Calculated properties

Within r2SCAN+rVV10 with independent particles and HSE06's gap, at 589 nm, Cs3SbS3 [P2_13, no. 198] (gap: HSE06, wavelength: 589, thickness: 500) is found to have a birefringence at 589 nm, if that lies below the direct gap of 0.000.